DFT results

* Pt1 Se6 Sn1 Ti1 in P3m1, trigonal, ε = +2% along [1-100], all other strain components zero: r²SCAN+D3(BJ) density of states within about 0.2 eV of the Fermi energy 0.146 states/eV per atom, strain energy 3.595 meV atom⁻¹, applied uniaxial stress (σ > 0 for tension) 2.551 GPa